First-principles data

Calculations on DyInCu₃Au (R3m, no. 160) with r2SCAN meta-GGA (remark: doubtful: it includes the strain energy of another functional's geometry) yield a formation energy of -0.38 eV/atom.
With SCAN, we obtain for AgSn (Cmmm, no. 65) a formation energy of 0.15 eV/atom.
With DFT (PBEsol), we obtain for CsKSeF₆ (P312, no. 149) a formation energy of -2.30 eV/atom.
With WC, we obtain for CuAl2NSe2 (I-4m2) (remark: doubtful: it includes the strain energy of another functional's geometry) a formation energy of -0.70 eV/atom.